First-principles data

CCSD(T)//ωB97X-D3(BJ) gives SiH2I2 + Si2H6 → SiH3SiHI2 + SiH4 (silylation, gas phase) (remark: not checked against measurements; its basis overbinds saddles with such heavy atoms, so the barrier is probably too low) an enthalpy of the singlet transition state relative to the separated reactants at 298 K of 248.2 kJ mol⁻¹.

r2SCAN predicts that an O atom (bonded to 2 Zr at 2.10 to 2.33 Å and 2 Hf at 2.15 to 2.20 Å; 4.1 Å into the orthorhombic Hf0.5Zr0.5O2 from the electrode's outer plane that the polarization points towards) in a stack of W(001)/o-Hf0.5Zr0.5O2/W(001) capacitor with an excess of 6.0 O/nm² (remark: one small model of the interface; the stack has a lower, rebuilt form) has a q_Bader(O) in the ground state of -1.37 e and an increase in electron population on the core-hole atom from states within about 1 eV of the Fermi energy of 0.00.